TS2 for cleavage of the Si–N bond of Si(NH2)2(OH)–NHSiH3 (silicon nitride cluster model) by aqueous H3PO4, 2 further explicit waters, etchant at 1 mol/L, associative path; at this point: Si-O forms by B3LYP-D4/C-PCM → length of the Si–N bond to the leaving group 1.743 Å, magnitude of the imaginary vibrational frequency 161 cm^-1, d(Si–O) of the forming bond 2.258 Å, angle between the incoming and leaving groups at the reaction center 167 °
ligand swap between SiH2I2 and Si(CH3)3(N(CH3)2) in the gas phase, forming SiH2IN(CH3)2 + SiI(CH3)3 by ωB97X-D3(BJ) → bond length r(Si–I) (reactant 1, reacting bond) 2.41 Å, Mayer bond order of the reacting Si-I bond in the first reactant 1.18, Hirshfeld partial charge on the Si atom of the first reactant 0.24 e, second reactant's reacting Si–N bond length 1.74 Å, Mayer bond order of the reacting Si-N bond in the second reactant 1.07, Hirshfeld charge of the silicon atom in the second reactant 0.41 e
Ta2AlC (P63/mmc), Ni on C's site by PBEsol on r2SCAN geometries (remark: not checked against measurements) → solution energy of Ni relative to bulk Ni and diamond 4.43 eV
regular Si atom (as a self-trapping site) near the interface of HfO2/nitrided SiO2 on Si(001), 1.1 Å inside a-SiO2, from interface 3, the second interface of SiO2 with HfO2, site with 2 N + 2 O neighbours by HSE06 (remark: one site in one model; shallow levels aren't counted) → thermodynamically stable charge state across the entire band gap of Si 0.00 e